Simulation summary

Task: estimate the r2SCAN-L result for a neutral missing Hf atom (V(Hf)) (site 1 of 7) in Hf7TaC6N2 [Cm] (48 atoms/cell).
Answer: density of states N(E) averaged over approximately EF ± 0.4 eV 0.178 states/eV per atom

Q: What does HSEsol give for a neutral missing Pd atom (V(Pd)) (12-fold site) in SrPd3P [C2/m] (30 atoms/cell)?
A: The density of states N(E) averaged over approximately EF ± 0.4 eV is 0.331 states/eV per atom.

Q: What does DFT (r2SCAN) give for In at the Ga position (In(Ga)) (site 3 of 3) in Ba2MgGa4Al3 [C222] (1/12 substitution)?
A: The density of states N(E) averaged over approximately EF ± 0.4 eV is 0.293 states/eV per atom.

Q: What does DFT (PBEsol) give for Se at the Te position (Se(Te)) in Y2BiTe [R-3m] (1/7 substitution)?
A: The density of states N(E) averaged over approximately EF ± 0.4 eV is 0.414 states/eV per atom.

Task: estimate the DFT (r2SCAN) result for Ga at the Si position (Ga(Si)) in BaPdSi [P213] (1/8 substitution).
Answer: density of states N(E) averaged over approximately EF ± 0.4 eV 0.388 states/eV per atom

Q: What does DFT (PBEsol) give for S at the O position (S(O)) (site 3 of 3) in Ca6O5F [C2/m] (1/15 substitution)?
A: The density of states N(E) averaged over approximately EF ± 0.4 eV is 0.198 states/eV per atom.

Task: estimate the hybrid DFT (HSE06) result for Nb6Mo6Pb2SiGe [R3].
Answer: density of states N(E) averaged over approximately EF ± 0.4 eV 0.341 states/eV per atom and energy relative to the composition-weighted average of Nb3Mo3PbGe and Nb3Mo3PbSi in their R3 forms -0.664 meV/atom

Task: estimate the DFT (PBEsol) result for a neutral In-on-Sn antisite (In(Sn)) in Cu4In3Sn [Pmm2] (32 atoms/cell).
Answer: density of states N(E) averaged over approximately EF ± 0.4 eV 0.307 states/eV per atom